First-principles data

tetragonal SrAuZn$_{3}$ (space group I4mm)
functional: r²SCAN+SOC
ΔE$_{f}$: -0.4 eV per atom

Ta2Ti3Nb4 (space group Fmmm)
functional: PET-MAD-S 1.6 (machine-learned potential)
ΔE$_{f}$: 0.0 eV per atom

TaWMo2N4 (space group P-3m1)
functional: DFT-PBEsol
near-Fermi-level density of states (DOS, window half-width ≈ 0.4 eV): 0.366 states/eV per atom

Mn23C6 (space group Fm-3m), N substituting for C, 1 in 6
functional: DFT-r2SCAN
remark: doubtful
near-Fermi-level density of states (DOS, window half-width ≈ 0.4 eV): 0.726 states/eV per atom
spin polarisation of the electronic states near the Fermi level: -4.54 %
total spin moment m$_{s}$ of the cell: 18.32 Bohr magnetons
largest local spin magnetic moment μ$_{spin}$: 3.577 Bohr magnetons

orthorhombic RhPtPdSn (space group Pmmm), neutral V$_\text{Sn}$, 32-atom cell
functional: HSE12
near-Fermi-level density of states (DOS, window half-width ≈ 0.4 eV): 0.612 states/eV per atom

tetragonal La$_{2}$Zn$_{3}$AlGe$_{4}$ (space group P$\bar{4}$m2), Cd$_\text{Zn}$ (5-fold site), 16.7% Cd
functional: DFT-PBEsol
remark: doubtful
near-Fermi-level density of states (DOS, window half-width ≈ 0.4 eV): 0.438 states/eV per atom

rhombohedral LaAlO$_{3}$, Ti$_\text{La}$, 1 in 8
functional: r²SCAN+D3(BJ)
total spin moment m$_{s}$ of the cell: 1 Bohr magnetons

orthorhombic Y$_{4}$Co$_{2}$NiGa (space group Pmm2)
functional: PBEsol+DMFT
maximum PM-phase persistent d-shell moment: 0.206 Bohr magnetons
largest instantaneous d-shell magnetic moment: 1.453 Bohr magnetons
mass enhancement m*/m: 1.218

orthorhombic Cd$_{2}$Hg$_{4}$Zn$_{6}$Te$_{9}$Se$_{3}$ (space group Fmm2)
functional: DFT-r2SCAN
directionally averaged hole effective mass (harmonic mean): 0.145 m_e
enthalpy of mixing ΔH$_{mix}$ from the Pmm2 end members CdHg$_{2}$Zn$_{3}$Se$_{6}$ and CdHg$_{2}$Zn$_{3}$Te$_{6}$: 3.347 meV/atom

MgZrIrAl (space group F-43m), (110) surface, 6.8 Å film
functional: DFT-PBEsol
E$_{vac}$ − E$_{F}$: 3.8 eV

tetragonal Zr$_{5}$GaSn$_{2}$(101) surface (space group I4/mcm), 12.2 Å film
functional: r²SCAN+SOC
remark: doubtful: it includes the strain energy of another functional's geometry
E$_{surf}$: 1.7 J m⁻²

Cd2Sn2P3As (space group C2)
functional: PET-OMat-S+D3(BJ) (machine-learned potential)
volume: 26 Å³/atom